First-principles data

r2SCAN+rVV10 predicts that the (001) surface of Ba5As4 [Cmce] (ending in 2 Ba over As) has an E_surf of 0.55 J/m2.
r²SCAN predicts that a (111)-oriented surface of orthorhombic MgLa2O4 [Cmce, #64] (top layer Mg2O2, then O and, on the other side, top layer O, then O and La) has an average surface energy of 1.02 J/m2 and an average tensile surface stress (τ11 + τ22)/2 of 0.9 N/m.
HSE06 gives H_i in orthorhombic BiMg2O6P [Pnma, #62] a trap level Et − Ev (+/−) of 3.84 eV and a trap depth Ec − Et (+/−) of 1.24 eV.
PBE0 gives the V_N–Si_N center in β-Si3N4 [P63/m, #176] a trap level Et − Ev (3+/2+) of 0.47 eV, a trap level Et − Ev (2+/+) of 2.11 eV, a trap level Et − Ev (+/0) of 2.22 eV, a trap level Et − Ev (0/2−) of 4.02 eV and a trap level Et − Ev (2−/3−) of 5.84 eV.